r2SCAN predicts that tetragonal Ta-Fe-Ga compound Ta₇Fe₁₇Ga₈ (space group #107) has a heat of formation of -0.14 eV per atom.
r2SCAN predicts that the (111) surface plane of β-LiAg (space group #221) has a γ_surf of 0.78 J m⁻².
r2SCAN predicts that W2OsN (space group P-6m2) has a net spin moment of 0.00 μB per atom.
HSE06 gives trigonal bismuth tantalum niobium sulfide Bi₂Ta₃Nb₃S₁₂ (space group #150) (remark: without spin-orbit coupling) a calculated energy gap of 0.11 eV.